Calculated properties

## amorphous InGaZnO₄ (a-InGaZnO₄), interstitial H (charge 0; as H on metal; nearest metals Zn at 1.7 Å, Ga at 2.4 Å, In at 2.7 Å, Zn at 2.8 Å and Ga at 2.9 Å)
r2SCAN meta-GGA results
remark: not checked against measurements; a learned potential made the glass; the structure isn't a minimum in HSE06; this form is never the stable one in HSE06
RMS field spread σB of the whole In, Ga and H EPR hyperfine pattern about its center of gravity: 15.6 mT
overall ESR hyperfine broadening from In, Ga and H nuclei (standard deviation σ, single dominant nucleus excluded): 6.3 mT
spin-density participation ratio normalised to a cell of about 170 atoms: 0.036